{"formula": "Ni₂Rh₂Ir", "sg": "C2/m, #12", "xc": "r²SCAN+rVV10", "width of the hyperbolic energy window [eV]": 0.00, "chroma": 3, "lightness index L*": 90, "a* (CIE 1976 L*a*b*)": 0.00, "b* component in CIE L*a*b* color space": 3, "lowest plasma energy Ep over electric-field directions [eV]": 4.38}